Ca2C3 in C2/m; hybrid DFT (HSE06); theoretical lowest direct band-gap energy E_dir 2.028 eV
In3Al2P2As3 in Imm2, +3% shear strain between [100] and [001]; DFT (r2SCAN); elastic strain energy 3.318 meV/atom; shear stress 1.415 GPa
GaPd2In in Cmcm; DFT-PBEsol (remark: without LO-TO splitting); highest Γ-point phonon frequency 213 cm⁻¹
hexagonal CdSe; DFT-PBEsol; frequency of the highest optical mode at Γ in the computed cell 183.9 cm⁻¹
Sr2H2O2ClBr in P3m1; DFT (r2SCAN); reciprocal of the direction-averaged inverse hole effective mass 1.452 m0
Pd4Ru2Sc3Zr3 in I4/mmm, +1.6% biaxial strain parallel to (110), zero out-of-plane strain; hybrid DFT (HSE06); theoretical band gap 0.0 eV
rhombohedral FeBiO3 in R3c, -3% biaxial strain parallel to (0001), zero out-of-plane strain; hybrid DFT (HSE06); ⟨d_NN⟩ 1.992 Å; d_max from O to its first coordination shell 2.432 Å
Al5InAs4P2 in P3m1; DFT-PBEsol; C13 37.80 GPa; C33 148.8 GPa; C44 30.47 GPa; Poisson's ratio (Voigt–Reuss–Hill average) 0.281; empirically estimated Vickers hardness 5.670 GPa; polycrystalline P-wave velocity 5.770 km/s
Cd2BeSTe2 in I-4m2; DFT (LDA); volume 26 Å³/atom
Bi10SrBa in C2/m, under +4.5% shear between [010] and [100]; HISS (remark: doubtful: it relaxed to a cell whose proportions differ from the given one's by over 8%); theoretical band gap 0.0 eV
RhNaTe2 in R-3m; DFT-PBEsol; min. optical phonon freq. at Γ (imag. as negative) 92.28 cm⁻¹
WReSe2Te2 in P3m1; rVV10; ΔE_f 0.0 eV/atom